First-principles data

Within rVV10, a free-standing 2D crystal of Hf1 Nb2 Te6 (space group C2/m) (layer number N = 1) is found to have an energy of cleavage of 0.41 J/m².